Relaxed structures from a DFT study of the C vacancy at the C core of the basal 90° Shockley partial in SiC (P63mc)

They can include metastable forms and reference structures, such as a clean host or a free molecule. Learned potentials proposed many of the starting structures, and made any amorphous part.

The defect in the dipole's cell (C447Si448, charge +1, net moment 1 μB), relaxed in r2SCAN:
895
Lattice="19.5304 -20.1947 -1.4829 17.7455 20.1947 1.5496 0 0 12.3107" pbc="T T T"
C 19.102 -17.972 -0.006
Si 20.902 -17.348 0.001
C 20.985 -15.453 0.016
C 15.69 -15.425 0.001
Si 17.466 -14.802 0.011
Si 22.778 -14.827 0.024
C 17.5 -12.909 0.025
C 22.816 -12.921 0.038
Si 15.738 -12.275 0.021
Si 21.043 -12.287 0.035
C 10.43 -10.416 0.019
C 15.736 -10.397 0.031
C 21.052 -10.391 0.045
Si 13.964 -9.778 0.027
Si 19.272 -9.761 0.041
C 8.65 -7.957 0.006
C 13.941 -7.9 0.035
Si 10.421 -7.357 0.024
Si 15.696 -7.259 0.045
C 10.421 -5.507 0.034
C 31.811 -5.317 0.036
Si 6.899 -4.94 -0.019
Si 12.159 -4.837 0.049
Si 28.178 -4.582 0.041
C 6.913 -3.132 -0.048
C 33.733 -2.812 0.011
C 28.17 -2.602 0.009
Si 5.298 -2.289 -0.028
Si 31.968 -2.154 -0.006
C 8.445 -0.968 -0.047
C 5.538 -0.387 -0.01
Si 26.387 -12.313 0.053
C 26.398 -10.395 0.057
Si 24.618 -9.749 0.055
C 19.25 -7.864 0.052
C 24.615 -7.83 0.064
C 29.973 -7.826 0.055
Si 21.022 -7.232 0.06
Si 26.398 -7.181 0.067
C 15.644 -5.376 0.059
C 20.969 -5.339 0.075
C 26.383 -5.256 0.079
Si 17.391 -4.728 0.068
Si 22.737 -4.695 0.086
C 12.144 -2.969 0.071
C 17.276 -2.836 0.084
C 22.625 -2.798 0.109
Si 10.409 -2.444 0.063
Si 15.476 -2.222 0.08
Si 20.794 -2.189 0.098
Si 26.227 -2.081 0.128
C 9.942 -0.633 0.104
C 15.233 -0.338 0.097
C 20.585 -0.304 0.112
Si 13.39 0.27 0.109
Si 18.769 0.322 0.097
Si 24.05 0.371 0.184
C 25.843 -0.224 0.293
Si 7.263 0.303 0.423
Si 7.899 -2.443 1.317
C 29.626 -0.197 1.323
Si 31.416 0.387 1.447
Si 18.248 -17.335 1.536
C 18.33 -15.443 1.549
Si 14.835 -14.775 1.541
Si 7.77 -7.364 1.545
C 7.785 -5.515 1.527
C 4.396 -2.892 1.5
C 30.997 -2.76 1.543
Si 2.68 -2.221 1.495
Si 34.666 -2.188 1.546
Si 29.21 -2.056 1.511
C 2.847 -0.322 1.481
C 34.873 -0.293 1.513
Si 4.633 0.288 1.485
Si 36.678 0.331 1.531
C 4.914 2.188 1.496
C 31.588 2.274 1.514
Si 6.752 2.837 1.514
Si 33.364 2.883 1.532
Si 28.166 3.027 1.535
C 6.805 4.72 1.524
C 28.179 4.871 1.546
Si 29.95 5.455 1.548
C 12.206 9.778 1.55
Si 10.43 10.437 1.545
C 15.798 12.309 1.536
C 21.087 12.267 1.545
Si 17.583 12.929 1.537
Si 22.855 12.861 1.546
Si 12.242 12.972 1.533
C 22.875 14.718 1.533
C 17.64 14.822 1.522
Si 19.43 15.449 1.52
Si 14.099 15.483 1.516
C 19.545 17.346 1.499
Si 17.804 17.993 1.494
C 23.651 -15.463 1.567
Si 20.114 -14.814 1.558
C 14.857 -12.894 1.556
C 20.153 -12.915 1.571
C 25.484 -12.928 1.592
Si 13.093 -12.269 1.553
Si 18.385 -12.284 1.567
Si 23.709 -12.29 1.584
C 13.088 -10.405 1.563
C 18.389 -10.395 1.577
C 23.723 -10.386 1.591
Si 11.313 -9.805 1.561
Si 16.614 -9.765 1.573
Si 21.941 -9.754 1.588
Si 27.29 -9.748 1.599
C 11.302 -7.945 1.565
C 16.588 -7.876 1.583
C 21.927 -7.85 1.598
C 27.295 -7.819 1.603
Si 13.056 -7.302 1.578
Si 18.352 -7.243 1.592
Si 23.705 -7.212 1.605
Si 29.079 -7.174 1.593
C 13.024 -5.433 1.595
C 18.295 -5.355 1.606
C 23.665 -5.31 1.62
C 29.092 -5.236 1.581
Si 9.546 -4.917 1.569
Si 14.754 -4.755 1.602
Si 20.053 -4.715 1.616
Si 30.924 -4.663 1.572
Si 25.444 -4.65 1.627
C 9.582 -3.074 1.586
C 14.656 -2.861 1.623
C 19.935 -2.82 1.633
Si 12.87 -2.271 1.624
Si 18.123 -2.202 1.625
C 17.914 -0.317 1.633
Si 16.09 0.306 1.631
C 10.474 2.074 1.604
C 15.935 2.199 1.613
C 21.249 2.229 1.628
C 26.431 2.39 1.634
Si 12.284 2.758 1.606
Si 17.697 2.835 1.614
Si 22.983 2.879 1.634
C 12.229 4.665 1.583
C 17.614 4.723 1.595
C 22.921 4.761 1.603
Si 8.625 5.296 1.557
Si 14.015 5.326 1.585
Si 19.377 5.364 1.596
Si 24.661 5.435 1.593
C 8.636 7.225 1.553
C 13.99 7.236 1.57
C 19.34 7.256 1.578
C 24.643 7.302 1.576
C 29.955 7.321 1.562
Si 12.203 7.863 1.563
Si 17.558 7.878 1.573
Si 22.868 7.895 1.577
Si 28.181 7.924 1.563
C 17.55 9.769 1.557
C 22.855 9.764 1.564
Si 15.776 10.406 1.552
Si 21.082 10.388 1.559
Si 26.398 10.378 1.565
C 25.351 -2.748 1.66
Si 23.486 -2.16 1.655
C 12.51 -0.392 1.661
C 23.218 -0.28 1.702
Si 10.598 0.16 1.701
Si 21.417 0.339 1.66
Si 26.623 0.545 1.875
Si 7.207 0.341 2.805
Si 28.83 0.549 2.817
C 7.008 -2.939 2.947
Si 6.931 -4.837 3.03
Si 5.301 -2.249 3.015
C 5.445 -0.352 3.018
C 32.235 -0.265 3
Si 2.027 0.321 3.028
Si 34.036 0.349 3.048
C 2.226 2.213 3.031
Si 4.038 2.836 3.038
C 16.889 17.362 3.04
C 19.098 -17.971 3.081
Si 20.899 -17.346 3.092
C 20.983 -15.452 3.1
C 15.689 -15.425 3.078
Si 17.465 -14.802 3.088
Si 22.776 -14.825 3.111
C 17.5 -12.909 3.102
C 22.815 -12.92 3.121
Si 15.738 -12.276 3.098
Si 21.042 -12.287 3.115
Si 26.388 -12.31 3.138
C 10.429 -10.416 3.098
C 15.737 -10.398 3.109
C 21.051 -10.391 3.123
C 26.398 -10.393 3.137
Si 13.964 -9.78 3.106
Si 19.272 -9.761 3.119
Si 24.618 -9.748 3.134
C 8.65 -7.956 3.088
C 13.943 -7.904 3.116
C 19.25 -7.864 3.13
C 24.615 -7.83 3.142
C 29.972 -7.824 3.132
Si 10.419 -7.354 3.103
Si 15.697 -7.26 3.124
Si 21.021 -7.232 3.138
Si 26.398 -7.181 3.145
C 10.409 -5.503 3.113
C 15.647 -5.377 3.138
C 31.811 -5.317 3.114
Si 12.137 -4.819 3.129
Si 17.393 -4.728 3.147
Si 28.177 -4.581 3.117
C 33.733 -2.812 3.091
C 28.167 -2.602 3.084
Si 31.967 -2.154 3.071
C 7.626 2.195 3.054
C 13.233 2.164 3.147
C 34.206 2.238 3.071
C 29.009 2.395 3.05
Si 9.515 2.694 3.123
Si 15.011 2.813 3.146
Si 30.769 2.946 3.057
C 9.521 4.63 3.107
C 14.932 4.706 3.128
C 20.276 4.736 3.14
C 25.545 4.834 3.133
C 30.813 4.817 3.081
Si 11.315 5.296 3.116
Si 5.92 5.359 3.067
Si 16.707 5.35 3.129
Si 22.028 5.383 3.138
Si 27.299 5.471 3.093
C 11.31 7.221 3.103
C 16.671 7.249 3.114
C 21.996 7.267 3.12
C 27.295 7.328 3.1
Si 9.531 7.868 3.093
Si 14.884 7.87 3.107
Si 20.218 7.881 3.117
Si 25.52 7.914 3.112
C 9.537 9.791 3.085
C 14.882 9.771 3.092
C 20.205 9.763 3.102
C 25.512 9.772 3.106
Si 13.105 10.415 3.087
Si 18.436 10.401 3.095
Si 23.737 10.382 3.102
C 13.125 12.328 3.074
C 18.452 12.296 3.08
C 23.738 12.251 3.088
Si 14.919 12.943 3.073
Si 20.227 12.912 3.08
C 14.973 14.84 3.058
C 20.275 14.8 3.067
Si 22.053 15.407 3.065
Si 16.776 15.463 3.058
C 20.968 -5.339 3.153
C 26.382 -5.257 3.156
Si 22.736 -4.695 3.163
C 12.076 -2.932 3.155
C 17.279 -2.835 3.163
C 22.621 -2.8 3.188
Si 10.308 -2.396 3.162
Si 15.481 -2.22 3.161
Si 20.791 -2.188 3.176
Si 26.224 -2.081 3.202
C 15.232 -0.336 3.171
C 20.575 -0.304 3.191
Si 13.386 0.27 3.187
Si 18.765 0.322 3.173
C 18.605 2.214 3.156
C 23.866 2.26 3.178
Si 20.354 2.852 3.16
Si 25.565 2.976 3.165
Si 24.041 0.37 3.254
C 9.825 -0.558 3.378
C 25.834 -0.223 3.362
C 8.256 -0.532 4.047
C 29.617 -0.199 4.392
Si 7.879 -2.362 4.478
Si 31.406 0.388 4.517
Si 18.243 -17.332 4.617
C 18.326 -15.442 4.628
Si 14.834 -14.774 4.617
Si 20.111 -14.813 4.639
C 14.856 -12.894 4.634
Si 13.092 -12.269 4.631
Si 18.384 -12.283 4.645
C 13.087 -10.405 4.642
Si 11.313 -9.803 4.637
C 11.302 -7.942 4.641
Si 7.764 -7.338 4.613
C 7.775 -5.476 4.59
Si 9.539 -4.902 4.649
Si 30.922 -4.664 4.649
C 4.428 -2.88 4.566
C 30.994 -2.76 4.62
Si 2.701 -2.215 4.573
Si 34.663 -2.187 4.63
Si 29.205 -2.059 4.584
C 2.876 -0.317 4.568
C 34.862 -0.292 4.604
Si 4.677 0.306 4.556
Si 36.672 0.332 4.628
C 4.915 2.199 4.575
C 31.585 2.274 4.59
Si 6.752 2.822 4.58
Si 33.362 2.883 4.608
Si 28.165 3.028 4.602
C 6.806 4.714 4.609
C 28.179 4.871 4.622
Si 8.623 5.297 4.637
Si 29.949 5.455 4.622
C 8.636 7.227 4.631
C 13.992 7.239 4.648
C 29.954 7.321 4.639
Si 12.205 7.865 4.64
Si 28.181 7.924 4.64
C 12.207 9.779 4.627
C 17.549 9.769 4.636
C 22.856 9.765 4.644
Si 10.43 10.438 4.623
Si 15.775 10.406 4.629
Si 21.088 10.396 4.637
Si 26.398 10.379 4.645
C 15.797 12.309 4.615
C 21.099 12.283 4.621
Si 17.581 12.93 4.616
Si 22.872 12.888 4.622
Si 12.242 12.973 4.611
C 17.637 14.823 4.603
C 22.907 14.766 4.605
Si 19.426 15.448 4.603
Si 14.099 15.483 4.595
C 19.535 17.346 4.59
Si 17.795 17.993 4.583
C 17.972 19.89 4.568
C 23.658 -15.47 4.653
C 20.151 -12.914 4.65
C 25.488 -12.941 4.677
Si 23.712 -12.295 4.665
C 18.389 -10.395 4.655
C 23.725 -10.389 4.67
Si 16.614 -9.765 4.651
Si 21.942 -9.756 4.665
Si 27.291 -9.748 4.678
C 16.589 -7.876 4.661
C 21.927 -7.851 4.675
C 27.295 -7.819 4.681
Si 13.055 -7.298 4.653
Si 18.352 -7.244 4.67
Si 23.705 -7.212 4.683
Si 29.079 -7.175 4.67
C 13.02 -5.425 4.665
C 18.296 -5.356 4.684
C 23.664 -5.311 4.698
C 29.091 -5.237 4.658
Si 14.753 -4.753 4.677
Si 20.054 -4.715 4.694
Si 25.443 -4.651 4.703
C 9.55 -3.066 4.682
C 14.652 -2.86 4.695
C 19.936 -2.821 4.713
C 25.35 -2.748 4.737
Si 12.866 -2.263 4.7
Si 18.125 -2.202 4.703
Si 23.484 -2.161 4.732
C 17.918 -0.317 4.709
Si 16.099 0.308 4.704
Si 21.412 0.339 4.736
C 10.5 2.088 4.678
C 15.937 2.2 4.687
C 21.249 2.229 4.705
C 26.429 2.393 4.705
Si 12.298 2.768 4.679
Si 17.699 2.836 4.689
Si 22.983 2.88 4.708
C 12.236 4.672 4.659
C 17.615 4.725 4.673
C 22.921 4.761 4.681
Si 14.02 5.331 4.662
Si 19.378 5.365 4.674
Si 24.662 5.434 4.669
C 19.339 7.256 4.658
C 24.644 7.301 4.655
Si 17.558 7.878 4.651
Si 22.868 7.895 4.656
C 12.556 -0.381 4.755
C 23.216 -0.281 4.778
Si 10.679 0.183 4.835
Si 26.612 0.549 4.926
Si 7.478 0.234 5.773
Si 28.814 0.556 5.868
C 5.621 -0.352 6.014
Si 6.935 -4.836 6.122
C 7.013 -2.962 6.061
Si 5.335 -2.246 6.085
Si 31.956 -2.156 6.15
C 32.202 -0.263 6.086
Si 2.072 0.32 6.117
Si 34.023 0.352 6.134
C 7.686 2.119 6.067
C 2.24 2.212 6.116
C 29.006 2.393 6.122
Si 4.058 2.827 6.122
Si 30.766 2.949 6.129
C 14.973 14.842 6.138
C 20.287 14.806 6.143
Si 22.067 15.422 6.141
Si 16.777 15.464 6.14
C 16.888 17.364 6.128
C 19.1 -17.97 6.156
Si 20.904 -17.346 6.168
C 20.983 -15.452 6.178
C 15.685 -15.423 6.156
Si 17.462 -14.8 6.167
Si 22.778 -14.83 6.189
C 17.498 -12.908 6.18
C 22.815 -12.924 6.199
Si 15.736 -12.274 6.175
Si 21.042 -12.288 6.192
Si 26.391 -12.314 6.215
C 10.427 -10.411 6.174
C 15.735 -10.397 6.186
C 21.052 -10.392 6.201
C 26.4 -10.396 6.215
Si 13.963 -9.777 6.183
Si 19.273 -9.761 6.197
Si 24.619 -9.75 6.211
C 8.644 -7.938 6.16
C 13.941 -7.899 6.192
C 19.251 -7.864 6.207
C 24.615 -7.832 6.22
C 29.972 -7.825 6.21
Si 10.419 -7.349 6.177
Si 15.697 -7.259 6.201
Si 21.022 -7.233 6.216
Si 26.398 -7.182 6.222
C 10.412 -5.5 6.186
C 15.645 -5.376 6.215
C 20.97 -5.339 6.231
C 26.381 -5.258 6.233
C 31.809 -5.315 6.192
Si 12.143 -4.819 6.205
Si 17.393 -4.729 6.224
Si 22.737 -4.696 6.241
Si 28.176 -4.587 6.193
C 12.093 -2.94 6.23
C 17.279 -2.836 6.24
C 33.725 -2.809 6.171
C 28.162 -2.609 6.159
Si 10.335 -2.407 6.239
Si 15.482 -2.221 6.236
C 15.261 -0.335 6.248
C 13.252 2.173 6.222
C 18.606 2.215 6.234
C 34.197 2.24 6.151
Si 9.553 2.702 6.186
Si 15.023 2.82 6.222
Si 20.355 2.852 6.239
Si 25.567 2.977 6.234
C 9.532 4.634 6.183
C 14.939 4.712 6.205
C 20.277 4.737 6.218
C 25.547 4.832 6.211
C 30.811 4.817 6.158
Si 5.931 5.338 6.153
Si 11.324 5.302 6.192
Si 16.711 5.354 6.207
Si 22.029 5.384 6.216
Si 27.301 5.47 6.17
C 11.313 7.224 6.18
C 16.673 7.252 6.192
C 21.996 7.268 6.198
C 27.295 7.327 6.179
Si 9.532 7.868 6.17
Si 14.886 7.874 6.184
Si 20.219 7.885 6.194
Si 25.519 7.916 6.19
C 9.537 9.791 6.163
C 14.882 9.773 6.171
C 20.207 9.768 6.179
C 25.511 9.775 6.184
Si 13.105 10.417 6.165
Si 18.437 10.403 6.172
Si 23.738 10.39 6.179
C 13.126 12.33 6.153
C 18.456 12.299 6.157
C 23.74 12.263 6.164
Si 14.919 12.944 6.152
Si 20.233 12.918 6.158
C 22.624 -2.799 6.268
Si 20.793 -2.189 6.255
Si 26.225 -2.093 6.276
C 20.58 -0.304 6.272
Si 13.438 0.279 6.262
Si 18.768 0.323 6.251
Si 24.031 0.375 6.325
C 23.868 2.262 6.255
C 25.839 -0.226 6.426
C 9.927 -0.574 6.471
C 8.393 -0.555 7.113
C 29.527 -0.195 7.483
Si 7.909 -2.367 7.578
C 2.982 -0.32 7.641
Si 4.856 0.285 7.628
Si 31.397 0.405 7.608
Si 6.812 2.734 7.647
Si 18.244 -17.33 7.691
C 23.665 -15.482 7.723
C 18.325 -15.44 7.704
Si 14.834 -14.774 7.697
Si 20.11 -14.812 7.714
C 25.493 -12.956 7.746
C 14.855 -12.894 7.712
C 20.15 -12.913 7.727
Si 13.091 -12.269 7.709
Si 18.383 -12.282 7.722
Si 23.716 -12.301 7.739
C 13.087 -10.405 7.718
C 18.389 -10.395 7.732
C 23.727 -10.393 7.747
Si 11.313 -9.803 7.714
Si 16.614 -9.765 7.728
Si 21.943 -9.758 7.743
C 11.302 -7.942 7.716
C 16.589 -7.876 7.738
Si 7.764 -7.332 7.697
Si 13.054 -7.295 7.731
Si 18.353 -7.244 7.747
Si 29.079 -7.176 7.747
C 7.778 -5.467 7.683
C 13.019 -5.421 7.746
C 29.09 -5.239 7.735
Si 9.546 -4.909 7.726
Si 30.919 -4.663 7.727
C 9.564 -3.083 7.749
C 4.474 -2.866 7.656
C 30.983 -2.753 7.699
Si 2.74 -2.213 7.656
Si 34.666 -2.186 7.704
Si 29.185 -2.076 7.669
C 34.869 -0.291 7.674
Si 36.681 0.334 7.699
C 10.539 2.102 7.747
C 4.969 2.175 7.65
C 31.573 2.281 7.671
Si 33.359 2.887 7.688
Si 28.172 3.022 7.678
C 6.838 4.656 7.683
C 12.248 4.683 7.736
C 28.179 4.864 7.701
Si 8.637 5.29 7.713
Si 14.028 5.337 7.739
Si 24.663 5.434 7.748
Si 29.948 5.455 7.7
C 8.639 7.222 7.708
C 13.996 7.244 7.725
C 19.341 7.259 7.735
C 24.644 7.301 7.732
C 29.952 7.32 7.717
Si 12.208 7.868 7.717
Si 17.559 7.881 7.729
Si 22.868 7.898 7.733
Si 28.179 7.927 7.718
C 12.208 9.781 7.705
C 17.551 9.772 7.714
C 22.857 9.769 7.72
Si 10.431 10.438 7.7
Si 15.777 10.408 7.707
Si 21.089 10.4 7.715
Si 26.395 10.39 7.72
C 15.8 12.311 7.693
C 21.102 12.286 7.699
Si 17.586 12.932 7.694
Si 22.873 12.893 7.7
Si 12.241 12.973 7.689
C 17.646 14.825 7.681
C 22.912 14.769 7.683
Si 14.096 15.484 7.673
Si 19.44 15.452 7.683
C 19.561 17.349 7.672
Si 17.813 17.994 7.665
C 18 19.891 7.654
Si 27.292 -9.748 7.754
C 21.929 -7.852 7.753
C 27.295 -7.819 7.759
Si 23.706 -7.213 7.761
C 18.297 -5.356 7.761
C 23.666 -5.311 7.776
Si 14.754 -4.753 7.755
Si 20.054 -4.716 7.771
Si 25.445 -4.652 7.782
C 14.656 -2.862 7.774
C 19.938 -2.822 7.79
C 25.358 -2.746 7.818
Si 12.873 -2.262 7.777
Si 18.128 -2.203 7.78
Si 23.489 -2.163 7.812
C 12.623 -0.375 7.819
C 17.925 -0.317 7.789
Si 16.111 0.31 7.785
Si 21.418 0.34 7.817
C 15.94 2.203 7.767
C 21.252 2.229 7.784
C 26.437 2.384 7.783
Si 12.322 2.783 7.753
Si 17.701 2.838 7.769
Si 22.985 2.882 7.787
C 17.617 4.726 7.751
C 22.923 4.761 7.759
Si 19.379 5.366 7.752
C 23.235 -0.279 7.861
Si 10.795 0.2 7.882
Si 26.557 0.556 7.966
Si 7.98 0.168 8.863
Si 28.898 0.568 9.038
C 19.102 -17.97 9.226
Si 20.905 -17.347 9.233
C 20.984 -15.453 9.249
C 15.687 -15.423 9.234
Si 17.464 -14.8 9.244
C 8.649 -7.952 9.233
Si 6.973 -4.804 9.235
C 7.104 -2.877 9.236
C 33.726 -2.81 9.244
C 28.171 -2.617 9.245
Si 5.387 -2.238 9.199
Si 31.959 -2.154 9.226
C 5.779 -0.376 9.156
C 32.215 -0.262 9.152
Si 2.101 0.317 9.171
Si 34.029 0.352 9.201
C 7.792 2.061 9.178
C 2.253 2.21 9.182
C 34.198 2.241 9.225
C 28.997 2.395 9.213
Si 4.077 2.812 9.189
Si 30.772 2.953 9.219
C 30.808 4.818 9.238
Si 5.943 5.314 9.219
Si 27.303 5.471 9.249
Si 9.534 7.866 9.248
C 9.538 9.79 9.24
C 14.883 9.774 9.248
Si 13.106 10.417 9.243
C 13.126 12.33 9.23
C 18.461 12.302 9.235
C 23.741 12.267 9.243
Si 14.92 12.944 9.229
Si 20.24 12.923 9.236
C 14.974 14.843 9.214
C 20.301 14.812 9.223
Si 22.087 15.433 9.223
Si 16.779 15.465 9.215
C 16.891 17.363 9.2
Si 22.779 -14.832 9.257
C 17.499 -12.908 9.258
C 22.815 -12.925 9.272
Si 15.737 -12.275 9.254
Si 21.043 -12.288 9.268
Si 26.391 -12.316 9.285
C 10.429 -10.414 9.251
C 15.736 -10.397 9.263
C 21.053 -10.392 9.278
C 26.4 -10.397 9.29
Si 13.964 -9.779 9.259
Si 19.273 -9.761 9.274
Si 24.62 -9.751 9.288
C 13.943 -7.903 9.266
C 19.251 -7.864 9.285
C 24.615 -7.832 9.297
C 29.972 -7.825 9.288
Si 10.421 -7.355 9.254
Si 15.697 -7.26 9.277
Si 21.022 -7.233 9.293
Si 26.398 -7.183 9.3
C 10.411 -5.509 9.263
C 15.648 -5.377 9.29
C 20.969 -5.34 9.308
C 26.383 -5.259 9.312
C 31.809 -5.315 9.268
Si 12.13 -4.808 9.282
Si 17.394 -4.729 9.3
Si 22.737 -4.696 9.319
Si 28.179 -4.592 9.275
C 12.058 -2.914 9.303
C 17.284 -2.837 9.316
C 22.624 -2.8 9.345
Si 10.274 -2.362 9.303
Si 15.49 -2.22 9.311
Si 20.793 -2.19 9.333
C 15.271 -0.334 9.329
C 20.582 -0.305 9.349
Si 13.452 0.28 9.345
Si 18.768 0.322 9.332
C 13.25 2.174 9.307
C 18.606 2.214 9.313
C 23.875 2.264 9.333
Si 9.602 2.725 9.27
Si 15.022 2.821 9.304
Si 20.356 2.852 9.317
Si 25.575 2.975 9.334
C 9.549 4.644 9.259
C 14.939 4.712 9.284
C 20.277 4.737 9.295
C 25.55 4.83 9.287
Si 11.334 5.309 9.27
Si 16.711 5.355 9.286
Si 22.029 5.384 9.294
C 11.317 7.228 9.258
C 16.673 7.253 9.269
C 21.997 7.268 9.274
C 27.296 7.328 9.255
Si 14.887 7.875 9.263
Si 20.219 7.886 9.271
Si 25.52 7.917 9.266
C 20.209 9.77 9.257
C 25.511 9.776 9.259
Si 18.439 10.405 9.25
Si 23.738 10.392 9.257
Si 26.248 -2.099 9.358
C 9.859 -0.481 9.391
Si 24.058 0.385 9.406
C 25.929 -0.218 9.517
C 29.618 -0.201 10.57
C 4.441 -2.878 10.723
Si 2.72 -2.215 10.72
Si 29.208 -2.069 10.749
C 2.966 -0.323 10.699
C 34.872 -0.291 10.742
Si 4.84 0.273 10.696
Si 31.422 0.393 10.689
C 4.968 2.164 10.722
C 31.583 2.277 10.749
Si 6.816 2.708 10.729
C 6.838 4.644 10.748
Si 14.097 15.484 10.749
C 19.559 17.348 10.737
Si 17.816 17.995 10.732
C 18.018 19.891 10.714
Si 18.247 -17.333 10.765
C 23.66 -15.475 10.793
C 18.328 -15.442 10.781
Si 14.835 -14.773 10.776
Si 20.112 -14.813 10.789
C 14.857 -12.893 10.79
C 20.152 -12.914 10.803
C 25.489 -12.944 10.815
Si 13.093 -12.269 10.787
Si 18.384 -12.283 10.8
Si 23.713 -12.296 10.813
C 13.088 -10.405 10.796
C 18.389 -10.395 10.81
C 23.725 -10.39 10.823
Si 11.313 -9.805 10.792
Si 16.614 -9.765 10.806
Si 21.942 -9.756 10.82
Si 27.291 -9.749 10.831
C 11.302 -7.944 10.795
C 16.588 -7.876 10.816
C 21.928 -7.851 10.831
C 27.296 -7.819 10.836
Si 7.771 -7.36 10.769
Si 13.055 -7.299 10.803
Si 18.352 -7.244 10.825
Si 23.706 -7.212 10.838
Si 29.079 -7.176 10.827
C 7.79 -5.51 10.763
C 13.023 -5.428 10.812
C 18.296 -5.356 10.839
C 29.092 -5.239 10.816
Si 9.55 -4.919 10.804
Si 14.755 -4.754 10.828
Si 20.054 -4.715 10.849
Si 30.924 -4.665 10.806
C 9.591 -3.09 10.844
C 14.66 -2.862 10.841
C 30.995 -2.76 10.778
Si 12.877 -2.266 10.84
Si 34.666 -2.187 10.777
Si 36.682 0.333 10.76
C 10.516 2.098 10.84
C 15.937 2.201 10.849
Si 12.307 2.775 10.842
Si 17.699 2.837 10.848
Si 33.363 2.886 10.766
Si 28.164 3.031 10.78
C 12.242 4.677 10.817
C 17.615 4.725 10.829
C 22.923 4.76 10.836
C 28.179 4.872 10.78
Si 8.634 5.284 10.789
Si 14.023 5.333 10.819
Si 19.378 5.365 10.83
Si 24.664 5.434 10.827
Si 29.949 5.457 10.783
C 8.638 7.219 10.786
C 13.994 7.241 10.803
C 19.34 7.256 10.811
C 24.645 7.301 10.808
C 29.954 7.322 10.795
Si 12.207 7.866 10.797
Si 17.558 7.88 10.807
Si 22.869 7.896 10.81
Si 28.18 7.925 10.796
C 12.208 9.78 10.784
C 17.551 9.771 10.791
C 22.858 9.766 10.796
Si 10.43 10.437 10.778
Si 15.777 10.407 10.785
Si 21.092 10.401 10.793
Si 26.397 10.382 10.795
C 15.8 12.31 10.77
C 21.108 12.291 10.778
Si 17.585 12.932 10.77
Si 22.883 12.902 10.78
Si 12.241 12.973 10.766
C 17.645 14.825 10.755
C 22.935 14.79 10.768
Si 19.439 15.452 10.756
C 23.666 -5.31 10.853
Si 25.446 -4.65 10.86
C 19.936 -2.822 10.868
C 25.359 -2.744 10.89
Si 7.929 -2.369 10.942
Si 18.125 -2.203 10.86
Si 23.493 -2.163 10.886
C 12.575 -0.382 10.87
C 17.92 -0.318 10.871
C 23.247 -0.28 10.929
Si 10.708 0.184 10.896
Si 16.102 0.307 10.87
Si 21.424 0.34 10.889
C 21.253 2.229 10.86
C 26.434 2.39 10.874
Si 22.987 2.88 10.869
Si 26.639 0.553 11.133
Si 28.839 0.556 12.078
C 32.236 -0.265 12.232
Si 2.064 0.317 12.23
Si 34.038 0.35 12.278
C 7.668 2.123 12.311
C 2.242 2.209 12.252
C 34.204 2.239 12.302
C 29.013 2.399 12.289
Si 4.062 2.821 12.256
Si 30.771 2.95 12.297
C 9.525 4.626 12.341
C 30.813 4.819 12.316
Si 5.933 5.332 12.28
Si 11.319 5.296 12.349
Si 27.3 5.472 12.329
C 11.311 7.221 12.335
C 16.671 7.25 12.347
C 27.296 7.328 12.333
Si 9.531 7.866 12.325
Si 14.884 7.872 12.341
Si 20.219 7.882 12.347
Si 25.52 7.915 12.344
C 9.537 9.79 12.317
C 14.882 9.772 12.326
C 20.207 9.765 12.33
C 25.512 9.773 12.337
Si 13.105 10.416 12.321
Si 18.438 10.402 12.327
Si 23.737 10.384 12.333
C 13.126 12.33 12.307
C 18.456 12.298 12.311
C 23.74 12.255 12.321
Si 14.92 12.943 12.305
Si 20.233 12.916 12.313
C 14.973 14.841 12.29
C 20.288 14.805 12.297
Si 22.071 15.418 12.299
Si 16.777 15.464 12.29
C 16.89 17.362 12.27
C 13.236 2.165 12.388
C 18.606 2.214 12.39
C 23.868 2.26 12.413
Si 9.537 2.688 12.357
Si 15.013 2.813 12.384
Si 20.356 2.851 12.395
Si 25.567 2.976 12.409
C 14.934 4.706 12.363
C 20.277 4.736 12.372
C 25.546 4.834 12.367
Si 16.707 5.351 12.364
Si 22.029 5.383 12.371
C 21.997 7.267 12.351
C 17.996 19.89 13.781
